Calculated properties

r2SCAN+rVV10 predicts that monolayer NbOI2 in the NbOI2-type structure (at -2% biaxial strain, relaxed from a polar start) (remark: not checked against measurements; it has no polar well) has a valence band maximum relative to the vacuum above (at Γ) of -5.446 eV and a conduction band minimum relative to the vacuum above (at Γ) of -4.485 eV.
rev-vdW-DF2 with spin-orbit coupling predicts that the 2D heterojunction of monolayer MoSe2 and polar α-In2Se3-structured monolayer Ga2Se3 (2×2 on √3×√3 cells, rotated by 30°, the polar layer strained to fit, the polar layer's dipole towards MoSe2, which lies on its fourfold side) (remark: not checked against measurements) has a valence band maximum relative to the vacuum above (at 0.44 of the way from Γ to K in the supercell's folded zone) of -5.126 eV, a share of the valence band maximum on layer 1 from the bottom of 100 %, a share of the valence band maximum on layer 2 from the bottom of 0.00 %, a conduction band minimum relative to the vacuum above (at 0.25 of the way from M to K in the supercell's folded zone) of -4.115 eV, a share of the conduction band minimum on layer 1 from the bottom of 82 % and a share of the conduction band minimum on layer 2 from the bottom of 18 %.
LDA predicts that an NbOI2-type monolayer of NbOCl2 (relaxed from a polar start) (remark: not checked against measurements) has a valence band maximum relative to the vacuum above of -6.114 eV and a conduction band minimum relative to the vacuum above of -5.471 eV.
r2SCAN+rVV10 gives a 4-layer stack of MoSi2N4 in AbBcBbA BcCaCcB CaAbAaC AbBcBbA stacking (sites lettered from the bottom, anions in capitals) (remark: not checked against measurements) a valence band maximum relative to the vacuum above (at Γ) of -5.061 eV, a share of the valence band maximum on layer 1 from the bottom of 89 %, a share of the valence band maximum on layer 2 from the bottom of 11 %, a share of the valence band maximum on layer 3 from the bottom of 0.00 %, a share of the valence band maximum on layer 4 from the bottom of 0.00 % and a conduction band minimum relative to the vacuum above (at K) of -3.560 eV.
rev-vdW-DF2 predicts that a 6-layer stack of H-MoTe2 in AbA BcB AbA BcB AbA BcB stacking (sites lettered from the bottom, anions in capitals) (remark: not checked against measurements) has a valence band maximum relative to the vacuum above of -5.016 eV and a conduction band minimum relative to the vacuum above of -4.207 eV.
HSE06 on r2SCAN+rVV10 geometries gives 2L MoSe2 (3R, AbA/BcB) (at -2% biaxial strain, sites lettered from the bottom, anions in capitals) (remark: not checked against measurements) a valence band maximum relative to the vacuum above (at K) of -5.642 eV, a share of the valence band maximum on layer 1 from the bottom of 0.00 %, a share of the valence band maximum on layer 2 from the bottom of 100 %, a conduction band minimum relative to the vacuum above (at 0.55 of the way from Γ to K) of -3.809 eV, a share of the conduction band minimum on layer 1 from the bottom of 56 % and a share of the conduction band minimum on layer 2 from the bottom of 44 %.
HSE06 on r2SCAN+rVV10 geometries gives an antiparallel bilayer of HfSe2 in AbC AcB stacking (under a vertical pressure of 8 GPa, sites lettered from the bottom, anions in capitals) (remark: not checked against measurements) a valence band maximum relative to the vacuum above (at Γ) of -6.035 eV, a share of the valence band maximum on layer 1 from the bottom of 59 %, a share of the valence band maximum on layer 2 from the bottom of 41 %, a conduction band minimum relative to the vacuum above (at M) of -4.809 eV, a share of the conduction band minimum on layer 1 from the bottom of 42 % and a share of the conduction band minimum on layer 2 from the bottom of 58 %.
rev-vdW-DF2 with spin-orbit coupling predicts that a bilayer of α-In2Se3 (fourfold side down) on α-In2Se3 (fourfold side up) in AcBbA BcCaB stacking (under a vertical pressure of 2 GPa, sites lettered from the bottom, anions in capitals) (remark: not checked against measurements; a layer's own planes slip at some shifts, so it may keep its form only by symmetry) has a valence band maximum relative to the vacuum above (at Γ) of -6.478 eV, a share of the valence band maximum on layer 1 from the bottom of 1 %, a share of the valence band maximum on layer 2 from the bottom of 99 %, a conduction band minimum relative to the vacuum above (at Γ) of -6.033 eV, a share of the conduction band minimum on layer 1 from the bottom of 46 % and a share of the conduction band minimum on layer 2 from the bottom of 54 %.
r2SCAN+rVV10 gives a parallel bilayer of BN in Ab Bc stacking (sites lettered from the bottom, anions in capitals) (remark: not checked against measurements) a valence band maximum relative to the vacuum above (at K) of -5.973 eV, a share of the valence band maximum on layer 1 from the bottom of 100 %, a share of the valence band maximum on layer 2 from the bottom of 0.00 %, a conduction band minimum relative to the vacuum above (at M) of -0.869 eV, a share of the conduction band minimum on layer 1 from the bottom of 38 % and a share of the conduction band minimum on layer 2 from the bottom of 62 %.
HSE06 on r2SCAN+rVV10 geometries predicts that a 5-layer stack of WS2 in AbA BaB AcA CaC AcA stacking (sites lettered from the bottom, anions in capitals) (remark: not checked against measurements) has a valence band maximum relative to the vacuum above (at Γ) of -5.545 eV, a share of the valence band maximum on layer 1 from the bottom of 4 %, a share of the valence band maximum on layer 2 from the bottom of 20 %, a share of the valence band maximum on layer 3 from the bottom of 39 %, a share of the valence band maximum on layer 4 from the bottom of 30 % and a share of the valence band maximum on layer 5 from the bottom of 7 %.
r2SCAN+rVV10 gives a 5-layer stack of WSe2 in AbA BcB CaC BcB AbA stacking (sites lettered from the bottom, anions in capitals) (remark: not checked against measurements) a valence band maximum relative to the vacuum above (at Γ) of -5.000 eV, a share of the valence band maximum on layer 1 from the bottom of 4 %, a share of the valence band maximum on layer 2 from the bottom of 24 %, a share of the valence band maximum on layer 3 from the bottom of 44 %, a share of the valence band maximum on layer 4 from the bottom of 24 % and a share of the valence band maximum on layer 5 from the bottom of 4 %.
r2SCAN+rVV10 gives the 2D heterojunction of monolayer GaS and polar α-In2Se3-structured monolayer Ga2S3 (1×1 on 1×1 cells, the polar layer strained to fit, the polar layer's dipole away from GaS, which lies on its sixfold side) (remark: not checked against measurements) a valence band maximum relative to the vacuum above (at 0.25 of the way from Γ to K) of -6.399 eV, a share of the valence band maximum on layer 1 from the bottom of 8 %, a share of the valence band maximum on layer 2 from the bottom of 92 %, a conduction band minimum relative to the vacuum above (at M) of -4.944 eV, a share of the conduction band minimum on layer 1 from the bottom of 98 % and a share of the conduction band minimum on layer 2 from the bottom of 2 %.
LDA gives a stack of α-In2Se3-type In2S3 (fourfold side up), α-In2Se3-type In2S3 (fourfold side up) and α-In2Se3-type In2S3 (fourfold side down) (bottom to top) in AcBbA BaCcB CaAbC stacking (sites lettered from the bottom, anions in capitals) (remark: not checked against measurements; rough, as the gap is nearly or fully closed) a valence band maximum relative to the vacuum above of -6.060 eV and a conduction band minimum relative to the vacuum above of -6.100 eV.
HSE06 on r2SCAN+rVV10 geometries predicts that an antiparallel bilayer of CdI2-type PbCl2 on InSe in AbbA BaC stacking (sites lettered from the bottom, anions in capitals, strained to a common lattice) (remark: not checked against measurements) has a valence band maximum relative to the vacuum above (at 0.19 of the way from Γ to K) of -6.323 eV, a share of the valence band maximum on layer 1 from the bottom of 96 %, a share of the valence band maximum on layer 2 from the bottom of 4 %, a conduction band minimum relative to the vacuum above (at Γ) of -4.229 eV, a share of the conduction band minimum on layer 1 from the bottom of 92 % and a share of the conduction band minimum on layer 2 from the bottom of 8 %.
optB86b-vdW predicts that a bilayer of WSSe (Se-W-S from the bottom) on MoSSe (S-Mo-Se from the bottom) in AbA BaB stacking (sites lettered from the bottom, anions in capitals, strained to a common lattice) (remark: not checked against measurements) has a valence band maximum relative to the vacuum above of -5.900 eV and a conduction band minimum relative to the vacuum above of -4.597 eV.
LDA gives single-layer WS2 on CaC sites between a lower MoS2 layer on AbA sites and an upper MoS2 layer on AcA sites (sites lettered from the bottom, anions in capitals, strained to a common lattice) (remark: not checked against measurements) a valence band maximum relative to the vacuum above of -5.416 eV and a conduction band minimum relative to the vacuum above of -4.438 eV.